First-principles data

1. Mo3Rh5 (Amm2): r2SCAN meta-GGA electron-phonon interaction constant lambda 0.539, electron mean free path λ (300 K) 4.339 nm
2. Mo$_{6}$IrPt (P4/mmm): GGA-PBEsol (remark: without LO-TO splitting) top zone-centre optical mode 244 cm^-1
3. Ga$_{2}$AlN$_{2}$As (P3m1): GGA-PBEsol lowest ω$_{opt}$(Γ) (< 0 if imaginary) 65.93 cm^-1
4. ScAlN2 (I41/amd): r²SCAN+rVV10 volume 10.0 Å^3/atom